First-principles data

crystal, space group, functional, result
Al4As3Sb, P-43m, r2SCAN+rVV10, average volume per atom 24.3 Å3/atom
AlCuO2, Pna2_1, hybrid DFT (HSE06), calculated smallest direct gap 2.15 eV
Bi4O4Sb6Ta19Y4, P1, r2SCAN+rVV10, enthalpy of formation -0.80 eV per atom
Ag5Ni2O12V3, C2, r2SCAN+U, net spin moment 0.00 μ_B/atom
AlGePN4, I212121, Slack's formula on r2SCAN's elastic constants, κ_lat at 300 K from Slack's equation 21.7 W m⁻¹ K⁻¹
Cd5Cs4Cu2S8, Pnc2, DFT (r2SCAN), shear modulus G 11 GPa; Young's modulus 29 GPa
CuO3Ti, Imm2, r2SCAN+U, ρ 5.22 g/cm3; signed distance to the hull of all other phases (positive above) 86 meV/atom
Cu2MoO4, R-3, r2SCAN+U, enthalpy of formation -1.31 eV per atom